r2SCAN+rVV10 run on monoclinic (P21/c) ZrO2 with Sn on 12.5% of the cation sites, stress-free, one quasi-random Zr28Sn4O64 cell finished: density = 6.004 g/cm³, effective polar phonon frequency = 345 cm-1
optB88-vdW//rev-vdW-DF2 run on the reaction Ru(chd)(CO)3* → Ru(CO)3* + chd* on Ru(0001) precovered with 7.5 NH per nm², 1.59 nm² cell, chd: 1,3-cyclohexadiene (remark: the same calculation in rev-vdW-DF2 missed its lab check on clean surfaces' barriers; only an estimate, as no saddle converged) finished: activation barrier from the adsorbed reactant = 1.67 eV, energy of the transition state relative to the gas-phase reactant = -1.01 eV
r²SCAN run on GaAs (space group F-43m) doped with 6.9×10²⁰ cm⁻³ Sn occupying 3.12% of the Ga sublattice, periodically repeated neutral dopants, lattice constants fixed at the undoped r2SCAN values, no SOC (remark: not checked against measurements) finished: number of free electrons per dopant = 1
r²SCAN run on BaMg2 [P63/mmc], r2SCAN structure finished: mean Fermi velocity = 4.20 ×10⁵ m/s